r2SCAN+rVV10 run on 4H-SiC(000-1), with one H on each top C atom, etch step (*Si)3CH + CF3(g) → (*Si)3C• + CHF3(g) (CF3• taking H), 0.98 nm² cell (remark: on the hexagonally stacked one of this polytype's two terraces) finished: C-H distance at the transition state (a bond that the reaction forms) = 1.49 Å, scissile C–H bond length in the transition structure = 1.24 Å, lower limit on the imaginary-mode frequency ν_i at the saddle point = 831 cm^-1